## Σ5(310) grain boundary in Cu (structure 2) with C at interstitial site 2
r2SCAN (VASP, on a learned potential's structure, cutoff ev: 450, mesh ang: 32) results
segregation energy per defect: -0.18 eV
grain boundary energy (GBE): 1.16 J/m^2

## a Σ3(111) grain boundary in W with S for its tight atom, in a 2-fold cell
PET-MAD (a learned potential) results
segregation energy per defect: -2.56 eV
excess volume per unit grain boundary area: 0.533 Å

## Ru (10-15) grain boundary (structure 2) with O at interstitial site 2
LDA (VASP, on a learned potential's structure, mesh ang: 32) results
segregation energy per defect: -2.25 eV

## a Σ3(112) grain boundary in Cu with S for its roomy atom
r2SCAN (our DFT code, on a learned potential's structure, mesh ang: 24) results
segregation energy per defect: -0.33 eV

## a Σ3 twist (110) grain boundary in Cu with O for its roomy atom and S for its tight atom
r2SCAN (VASP, on a learned potential's structure, cutoff ev: 450, mesh ang: 32) results
segregation energy per defect: -0.57 eV

## Σ11(113) molybdenum grain boundary doped with interstitial carbon (site 1) and with the host atom removed from its largest-volume site
r²SCAN results
segregation energy per defect: -1.41 eV
excess volume per unit grain boundary area: 0.813 Å

## Σ3(111) grain boundary in Mo with S at interstitial sites 1 and 3
r2SCAN (our DFT code, on a learned potential's structure, mesh ang: 32) results
segregation energy per defect: -2.21 eV

## Σ3(111) grain boundary of tungsten with solute H in interstice 1
PET-MAD (a learned potential) results
segregation energy per defect: -0.96 eV
grain boundary energy (GBE): 1.47 J/m^2
excess volume per unit grain boundary area: 0.406 Å

## (10-11) ruthenium grain boundary containing a substitutional sulfur impurity at its compact site
LDA (VASP, on a learned potential's structure, mesh ang: 32) results
segregation energy per defect: -1.33 eV
grain boundary energy (GBE): -0.99 J/m^2

## Σ13(320) boundary of Rh with N segregated to the compact substitutional site
r²SCAN results
segregation energy per defect: 0.0600 eV
grain boundary energy (GBE): 1.60 J/m^2
excess volume per unit grain boundary area: 0.713 Å
specific grain boundary resistance: 0.661 fΩ m²

## (10-14) grain boundary in ruthenium with carbon occupying interstitial position 1
PET-MAD (a learned potential) results
segregation energy per defect: -1.26 eV
grain boundary energy (GBE): 0.82 J/m^2
excess volume per unit grain boundary area: 0.354 Å

## Σ3(111) grain boundary of rhodium with solute S in interstice 1
r²SCAN results
segregation energy per defect: -0.24 eV
grain boundary energy (GBE): -0.5 J/m^2
excess volume per unit grain boundary area: 1.67 Å
specific grain boundary resistance: 0.454 fΩ m²

## Σ9(221) Mo grain boundary with the atom at the expanded site removed
PET-MAD (a learned potential, grain ang: 16, relaxed ang: 11) results
segregation energy per defect: -0.0946 eV
grain boundary energy (GBE): 3.369 J/m^2
excess volume per unit grain boundary area: 0.735 Å

## Rh Σ11(332) grain boundary (structure 2) with C at interstitial site 1, H at interstitial site 2, substitutional S at the loose site and substitutional C at the tight site
HSE06 (our DFT code, on a learned potential's structure, coarse mesh) results
segregation energy per defect: -0.31 eV
grain boundary energy (GBE): 0.99 J/m^2

## a Σ11(113) grain boundary in Co with H in hole 1
r2SCAN (VASP, cutoff ev: 450, mesh ang: 32) results
segregation energy per defect: -0.11 eV

## Σ13(320) grain boundary in Rh with S at interstitial site 1, Si at the roomy substitutional site and P at the tight substitutional site
r²SCAN results
segregation energy per defect: -1.17 eV
grain boundary energy (GBE): -0.6 J/m^2
excess volume per unit grain boundary area: 1.75 Å

## a Σ5(310) grain boundary in Rh with B in hole 1, in a 4-fold cell
PET-MAD (a learned potential) results
segregation energy per defect: -0.97 eV
excess volume per unit grain boundary area: 0.375 Å

## Rh Σ11(332) GB + C (interstitial, site 1)
r2SCAN (our DFT code, on a learned potential's structure, grain ang: 15, mesh ang: 48, relaxed ang: 11) results
segregation energy per defect: -0.14 eV

## Σ5 twist (100) grain boundary in Cu with S in hole 2 and S in hole 3 and C for its roomy atom and its tight atom taken out
LDA (VASP, on a learned potential's structure, grain ang: 13, mesh ang: 32, relaxed ang: 8) results
segregation energy per defect: -0.22 eV

## Σ3(111) GB in Mo with N segregated to the large-volume substitutional site in a 2-fold supercell
r²SCAN results
segregation energy per defect: -1.43 eV
grain boundary energy (GBE): 1.39 J/m^2
excess volume per unit grain boundary area: 0.472 Å

## Σ7(123) molybdenum grain boundary with oxygen replacing the host atom at the small-volume site in a 2-fold cell
r²SCAN results
segregation energy per defect: -2.08 eV
grain boundary energy (GBE): 1.12 J/m^2
excess volume per unit grain boundary area: 0.420 Å

## a Σ5(210) grain boundary in Ir with S in hole 1
r2SCAN (our DFT code, on a learned potential's structure, grain ang: 15, mesh ang: 45, relaxed ang: 10) results
segregation energy per defect: -1.88 eV
grain boundary energy (GBE): -0.12 J/m^2

## Σ3(111) grain boundary in W with a vacancy at the compressed site (2-fold supercell)
PET-MAD (a learned potential) results
segregation energy per defect: -2.33 eV
excess volume per unit grain boundary area: 0.352 Å

## Ir Σ17(223) GB with H_i (site 2) + C_i (site 3) + N_Ir (loose site) + P_Ir (tight site)
LDA (VASP, on a learned potential's structure, mesh ang: 21) results
segregation energy per defect: -1.02 eV

## W Σ9(114) GB with interstitial O at site 1
r²SCAN results
segregation energy per defect: -2.41 eV
excess volume per unit grain boundary area: 0.470 Å

## Mo Σ7(123) GB with interstitial S at site 1 and substitutional O at the compressed site (2× supercell)
PET-MAD (a learned potential) results
segregation energy per defect: -1.90 eV
grain boundary energy (GBE): 0.1 J/m^2
excess volume per unit grain boundary area: 0.659 Å

## Mo Σ13(510) GB with interstitial C (site 1) and substitutional O (expanded site)
r2SCAN (VASP, on a learned potential's structure, cutoff ev: 450, mesh ang: 32, semicore: True) results
segregation energy per defect: -1.64 eV
grain boundary energy (GBE): -0.11 J/m^2

## a Σ11(113) grain boundary in Cu with C in hole 1 and C for its roomy atom and P for its tight atom, in a 3-fold cell
r²SCAN results
segregation energy per defect: -0.59 eV
excess volume per unit grain boundary area: 1.02 Å

## Σ3(112) grain boundary of copper with solute O in interstice 1
r²SCAN results
segregation energy per defect: -0.86 eV
grain boundary energy (GBE): -0.2 J/m^2
excess volume per unit grain boundary area: 0.530 Å
specific grain boundary resistance: 1.153 fΩ m²

## Ir Σ5(210) GB with interstitial P (site 1) and interstitial B (site 2) in a 2× supercell
PET-MAD (a learned potential, grain ang: 18, relaxed ang: 13) results
segregation energy per defect: -1.20 eV
excess volume per unit grain boundary area: 0.736 Å

## a (10-13) grain boundary in Ru with its roomy atom taken out
PET-MAD (a learned potential) results
segregation energy per defect: 0.342 eV
grain boundary energy (GBE): 2.49 J/m^2
excess volume per unit grain boundary area: 0.670 Å

## Σ3(112) grain boundary of tungsten with solute C in interstice 1
r2SCAN (our DFT code, on a learned potential's structure, mesh ang: 32) results
segregation energy per defect: -1.72 eV
grain boundary energy (GBE): -1.38 J/m^2